When substitutional B on the Ge site at the 90° Shockley partial dislocation in Ge (germanium) [Fd-3m] (Burgers vector 1/6⟨112⟩, line along ⟨110⟩, glide plane (111), core structure: glide set, with the single-period reconstruction, one defect per 16.1 Å of line) is calculated with HSE06 on r2SCAN geometries (remark: the same calculation in r2SCAN missed its lab check in Si; an electronic state is unsure), the defect–dislocation binding energy at EF = EV + 0.04 eV, positive for attraction is 0.41 eV and the defect–dislocation binding energy at EF = EV + 0.61 eV, positive for attraction is 0.41 eV.
When NO2⁻ binding to [Ce(H2O)8]³⁺ in water (giving [Ce(NO2)(H2O)7]²⁺ + H2O) (ligand, in any protonation state: nitrite) is calculated with LC-ωPBE-D3(BJ)/SMD//B3LYP-D4 with no outer waters (remark: the same calculation in ωB97M-V/SMD missed its lab check; the method's mean absolute error on like measurements is 10.4 log units), the decadic logarithm of the complexation constant at 25 °C is 5.1.
We ran r²SCAN on PtAl2 [Fm-3m] (fluorite-type structure, in shear on (111) along [11-2], other stresses relaxed) (remark: this method missed its lab check; in r2SCAN an instability sets in before the peak) and found that its theoretical shear strength at the first true-stress peak is 12.9 GPa and its ratio of ideal shear strength to shear modulus is 0.325.
When a Ni atom (in C3NiO3; bonded to 3 C, and to 3 Al of the surface) of the adsorbed product of the step Ni(CO)4 → Ni(CO)3* + CO* on adsorbate-free Al (111) facet (areal coverage of 0.91 per square nanometer) is calculated with r2SCAN ΔSCF on r2SCAN+rVV10 geometries (remark: not checked against measurements; the product may have lower forms; less sure for a transition metal in a compound), the work-function-corrected Ni 2p3/2 binding energy shift vs. Ni with 4 bonded C neighbours in Ni(CO)4 vapour (Φ of the adsorbate-free surface added) is -2.79 eV, the Ni 2p3/2 binding-energy shift excluding final-state relaxation, with the pre-adsorption surface work function added (reference: Ni bonded to 4 C in gas-phase Ni(CO)4) is -0.24 eV and the final-state (FS) term of the Ni 2p3/2 CLS (ref. Ni bound to 4 C in Ni(CO)4 gas, adsorbate-free surface WF added) is -2.55 eV.
When the band of the Hf-O stretch of OH bonded to Hf (mixed with the bend of OH bonded to Hf; 2 modes per cell) at the reacting site before the step O-H* + HfCl4 → O-HfCl3* + HCl on OH-terminated amorphous HfO2 (6.7 OH nm⁻²) (supercell cross-section 1.2 nm²) is calculated with r2SCAN+rVV10 (remark: not checked against measurements; one small patch, and a learned potential made the glass), the IR intensity per cell with the field normal to the surface is 64 km/mol.
We ran RPBE-D3//r2SCAN+rVV10 on NH2 on β-Si3N4(0001) with 6.0 Cl and 6.0 NH per nm² (coverage 0.67 per nm², reacted: its N on 1 Si, Cl came loose from the slab, and in the surface 1 Si-Cl bond opened) (remark: not checked against measurements; other products may be lower) and found that its E_ads for reactive adsorption from the gas phase (negative if exothermic) is -0.86 eV.
We ran rev-vdW-DF2 on the reaction TaH3(NH3)Cp2* → TaH2(NH3)Cp2* + H* on N-terminated ε-TaN(10-11) (remark: this method puts whole depositions too far uphill; an adsorbate's ring lies on the surface, and has nearly left its metal) and found that its reaction energy with each species adsorbed separately is -1.45 eV.
When gaseous ZrCpCl (name: chloro(cyclopentadienyl)zirconium) is calculated with G0W0@ωB97X-D3(BJ)//ωB97X-D3(BJ) (remark: not checked against measurements), the negative of the energy of occupied level 7 relative to vacuum, counted from the highest, degenerate levels grouped is 13.9 eV, the negative of the energy of occupied level 8 relative to vacuum, counted from the highest, degenerate levels grouped is 14.2 eV, the negative of the energy of occupied level 9 relative to vacuum, counted from the highest, degenerate levels grouped is 18.1 eV, the negative of the energy of occupied level 10 relative to vacuum, counted from the highest, degenerate levels grouped is 18.5 eV, the negative of the energy of occupied level 11 relative to vacuum, counted from the highest, degenerate levels grouped is 23.0 eV and the negative of the energy of occupied level 12 relative to vacuum, counted from the highest, degenerate levels grouped is 23.3 eV.